Li4Cd2Si2SeS5Te2 (No. 1) / hybrid DFT (HSE06) (remark: doubtful: it includes the strain energy of another functional's geometry) / energy of mixing from Li2CdSiSe3Te and Li2CdSiS3Te in the Cm structure: -0.380 meV/atom